First-principles data

A (110) film of Co2PtAl3 (about 8 Å thick (on the ordered crystal's own axes), with Ru for the outermost Al) was studied in HSE06, where its magnetic moment equals 1.01 μ_B/atom.
A N substitutional on Se in rock-salt tin selenide (#225) (site fraction 1/16) was studied in revTPSS, where its calculated E$_{LUMO}$ − E$_{HOMO}$ equals 0.000 eV.